Calculated properties

Formula	Space group	System	Method	Remark	Result
Fe7Pd	R-3m	-	AM05	-	density of states within about 0.2 eV of the Fermi level 0.778 states/eV per atom; spin polarisation near the Fermi level -50.49 %; largest spin moment on one atom 2.780 μB
TaNb₃Mo₂C₃	#156	-	PET-MAD-S 1.6 (machine-learned potential)	-	lowest optical phonon at the zone centre (negative if imaginary) 39.27 cm⁻¹
anti-ThCr2Si2-type La₂BiO₂	-	ε_biax = -0.8% in the (001) plane	SevenNet-l3i5 (machine-learned potential)	without LO-TO splitting	highest zone-center phonon 415 cm-1
ordered AlSb₀.₇₅As₀.₂₅	#166	external pressure of 4.5 GPa	DFT-r2SCAN	without LO-TO splitting	highest zone-center phonon 307 cm-1